Simulation summary

* Si2H6 adsorbed on GaN(0001) with NH2 on 3/4 of the top Ga atoms and NH3 on the remaining 1/4, coverage 0.95 per nm², intact: r²SCAN+rVV10 (remark: the slab has an unscreened polarization field) minimum nonbonded Si(ads)···N(surf) distance 3.50 angstrom, largest Si-Si bond length change, adsorbed minus free molecule 0.010 angstrom, largest Δr(Si–H) upon adsorption 0.002 angstrom